Simulation summary

r2SCAN ΔSCF predicts that the Si_Hf-O_i complex in monoclinic hafnia (P2_1/c) (charge -2, on the O site with 3 Hf at 2.04 to 2.14 Å, atom: Si with 4 O at 1.63 to 1.69 Å, part of the defect) (remark: such values missed their lab check; the frozen core may make Si's shifts 10 to 20% too large) has a Si 2p core-level shift with respect to Si_Hf in the 0 charge state of -0.49 eV, a Si 2p initial-state CLS vs. Si_Hf (q = 0) of -0.54 eV and a Si 2p XPS shift due to final-state effects (referenced to silicon substituting for hafnium in the 0 charge state) of 0.05 eV.

r²SCAN predicts that interstitial O at the 90° Shockley partial in Si (Fd-3m) (Burgers vector 1/6⟨112⟩, line along ⟨110⟩, glide plane (111), core structure: glide set, with the single-period reconstruction, one defect per 15.4 Å of line) has a nearest-neighbour distance of O in the bulk, charge state 0 of 1.61 Å, a Löwdin partial charge of O in the bulk for the 0 charge state of -0.81 e and a ΔV_rel (bulk, q = 0) of 12.3 Å³.

PBEsol on r2SCAN+rVV10 geometries predicts that a free-standing (100) film of 8 cation layers cut from tetragonal (P42/nmc) Hf0.5Zr0.5O2 (indexed on a 3.6 × 3.6 × 5.2 Å cell, Hf and Zr in alternate planes, with 1 × (O replaced by NH) on each face per 37 Å² cell) (remark: not checked against measurements; the film left that phase as it relaxed, and what it became depends on the search; sensitive to the arrangement of H) has a size of the vacuum-level shift from one face to the other of 0.00 eV.

HSE06 gives the Ge_Zr defect in monoclinic zirconium dioxide (charge +1, spin 1/2, about C1 symmetry, nucleus: Zr with 7 O at 2.02 to 2.29 Å, 2.14 Å from the atom with the most spin) (remark: the isotropic part is numerically unsure by about 3 MHz; the isotropic part lacks core polarization) a smallest-magnitude principal value of the ⁹¹Zr hyperfine tensor of 11.4 MHz, a ⁹¹Zr principal hyperfine coupling constant of intermediate magnitude of 12.6 MHz and a ⁹¹Zr hyperfine interaction tensor eigenvalue of greatest magnitude of 13.5 MHz.

r2SCAN ΔSCF gives a metal with a share of the trapped electrons at an O vacancy holding one H (charge -1; with two electrons trapped on metals) in amorphous oxide with a metal composition of In:Ga:Zn = 5:1:3 (remark: not checked against measurements; a learned potential made the glass; most sites may ionize in a larger cell; most sites are probably less stable than at charge +1) a site-to-site variation (1σ) in the In 3d core-level shift across the 10 sites where the atom in question is In of 0.16 eV.

rev-vdW-DF2 gives H/CoSi(100) (Co/Si termination, Si precoverage 15.4 nm⁻²) (1.17 nm² cell) (remark: the surface itself rearranges; the layer rearranges into a higher form than its reference, and a lower one may exist) a net atoms-in-molecules (AIM) charge of the adsorbate of -0.62 e, a ΔWF on adsorption of -0.02 eV and a harmonic ν_max of the adsorbate of 2037 cm⁻¹.

HSE06 on r2SCAN+rVV10 geometries predicts that antipolar orthorhombic (Pbca) HfO2 with Gd on 6.25% of the cation sites, Sc on 6.25% of the cation sites and compensating vacancies on 3.12% of the O sites (stress-free, one quasi-random Hf28Gd2Sc2O62 cell) (remark: not checked against measurements; 4f levels left out) has a calculated E_gap (counting any defect levels) of 5.59 eV.

optB88-vdW//rev-vdW-DF2 gives the reaction CNH2* → NH2* + C* on Ni-terminated δ-Ni2Si(100) (axes b < a < c) (remark: not checked against measurements) a ΔrE for separately adsorbed species of -0.03 eV.

HSE06 ΔSCF on r2SCAN geometries predicts that an O atom (neighbours In at 2.08 Å (which has 4 O), Zn at 2.09 Å (5 O), In at 2.11 Å (5 O), In at 2.52 Å (6 O)) in amorphous oxide with a metal composition of In:Ga:Zn = 10:1:1 (defect-free, quenched sample 3) (remark: not checked against measurements; a learned potential made the glass) has a ΔEB(O 1s) with respect to the pristine-film O average of 0.03 eV.

r2SCAN+rVV10 predicts that monoclinic (P21/c) Hf0.5Zr0.5O2 with Sr on 9.38% of the cation sites and compensating vacancies on 4.69% of the O sites (stress-free, one quasi-random Zr15Hf14Sr3O61 cell) (remark: not checked against measurements) has a calculated E_gap (counting any defect levels) of 3.94 eV.

ωB97M-V//ωB97X-D3(BJ) gives the gas-phase dissociation Mo(O)EtCl → MoOCl + C2H5 (remark: not checked against measurements; a ground state's spin is unsure) a dissociation energy at 0 K of 2.66 eV.

ωB97M-V/SMD//B3LYP-D4 gives the aqueous oxidation of the Ge-Ge bond of Ge(SiH3)2(OH)-GeH3 (a cluster model of SiGe) by peracetic acid (3 further explicit waters, etchant at 1 mol/L, one-step oxidation) (remark: this method missed its lab check; probably too high, as this functional overestimates saddles with a long O-O bond) an electronic energy of the transition state relative to the separated reactants (3 Ge-O bonds form, Ge-Ge breaks and O-O breaks) of 71.9 kJ/mol.